Q: What does GGA-PBE give for full-Heusler MnCo2Sb?
A: The mean Fermi velocity ⟨vF⟩ is 4.196 10⁵ m/s and the maximum site-projected spin moment is 3.337 Bohr magnetons.

Q: What does optB88-vdW give for SnSSe in No. 156 (on the lattice of GeSSe)?
A: The c33 is 75.16 GPa and the c44 is 13.99 GPa.

Q: What does GFN1-xTB (tight binding) give for Ga3AlO6 in Cm (+1% uniaxial strain along [001])?
A: The elastic strain energy is 0.596 meV atom⁻¹ and the uniaxial tensile stress (negative in compression) is 1.735 GPa.

Q: What does GGA-PBE give for ordered In0.75Al0.25Sb0.5P0.5 in No. 38?
A: The incompressibility is 49 GPa.